First-principles data

Calculations on orthorhombic Cs7PPd (space group Cmcm, #63) with r²SCAN yield an average volume per atom of 86 A^3/atom.

Calculations on monoclinic LaO6PaRa2 (space group C2/m, #12) with HSE yield an average volume per atom of 18 A^3/atom.

Calculations on rhombohedral Mn4Ni4PtSn (space group R-3m, #166) with r²SCAN yield an average volume per atom of 14 A^3/atom.

Calculations on orthorhombic B2LaN3 (space group Cmc21, #36) with r²SCAN yield an average volume per atom of 12 A^3/atom.